{"compound": "ordered Hf₀.₅Zr₀.₅Si", "space_group": "No. 26", "method": "optB88-vdW", "remark": "doubtful: it includes the strain energy of another functional's geometry", "energy of mixing from HfSi and ZrSi in the Pnma structure [meV/atom]": 0.816}